{"compound": "Pt7AlGe2 (platinum aluminum germanide)", "space_group": "No. 139", "system": "(1 0 0)-oriented surface, 6.0 Å film", "method": "r2SCAN+D3(BJ)-ATM", "DOS within ~0.2 eV of EF [states/eV per atom]": 0.399}
{"compound": "intermetallic Mg4IrRh3", "space_group": "No. 166", "method": "optB88-vdW", "DOS within ~0.2 eV of EF [states/eV per atom]": 0.722}
{"compound": "MgNi3", "space_group": "P63/mmc", "method": "PBEsol+SOC", "DOS within ~0.2 eV of EF [states/eV per atom]": 1.010, "largest local magnetic moment (spin contribution) [μ_B]": 0.390, "maximum on-site orbital magnetic moment (absolute value) [μ_B]": 0.034}
{"compound": "VPtSe3Te", "space_group": "No. 6", "method": "optB86b-vdW", "DOS within ~0.2 eV of EF [states/eV per atom]": 0.387, "near-EF spin polarization [%]": 60.77, "largest local magnetic moment (spin contribution) [μ_B]": 1.117}
{"compound": "CoAg2Al2", "space_group": "I4mm", "system": "(110) surface, 14.6 Å film", "method": "r2SCAN meta-GGA", "DOS within ~0.2 eV of EF [states/eV per atom]": 0.396, "near-EF spin polarization [%]": -13.08, "largest local magnetic moment (spin contribution) [μ_B]": 1.679}
{"compound": "SrPt3Si2 (strontium platinum silicide)", "space_group": "No. 194", "system": "(10-10)-oriented surface, 10.9 Å film", "method": "HSE06 hybrid DFT", "DOS within ~0.2 eV of EF [states/eV per atom]": 0.398}
{"compound": "intermetallic CrRu3", "space_group": "No. 59", "system": "(0 0 1)-oriented surface, 4.6 Å film", "method": "r2SCAN+rVV10", "DOS within ~0.2 eV of EF [states/eV per atom]": 1.223}
{"compound": "RhAl3", "space_group": "P63/mmc", "system": "(11-20) surface, 4.3 Å film", "method": "r2SCAN+D3(BJ)", "remark": "doubtful", "DOS within ~0.2 eV of EF [states/eV per atom]": 0.326}
{"compound": "intermetallic YZr2Ga", "space_group": "No. 63", "system": "(1 1 0)-oriented surface, 8.3 Å film", "method": "DFT-LDA", "DOS within ~0.2 eV of EF [states/eV per atom]": 1.174}
{"compound": "intermetallic VIrGa", "space_group": "No. 189", "method": "DFT (PBEsol)", "DOS within ~0.2 eV of EF [states/eV per atom]": 0.523, "Voigt–Reuss–Hill shear modulus [GPa]": 100.6, "polycrystalline Young's modulus (Hill) [GPa]": 264.1, "C11 [GPa]": 405.2, "C12 [GPa]": 214.2, "C13 [GPa]": 118.7}
{"compound": "Pt3B2 (platinum boride)", "space_group": "No. 167", "system": "(10-10)-oriented surface, 3.4 Å film", "method": "HSE06 hybrid DFT", "DOS within ~0.2 eV of EF [states/eV per atom]": 0.236}
{"compound": "W2B3 (tungsten boride)", "space_group": "No. 44", "system": "(0 1 0)-oriented surface, 12.3 Å film", "method": "HISS", "DOS within ~0.2 eV of EF [states/eV per atom]": 0.256}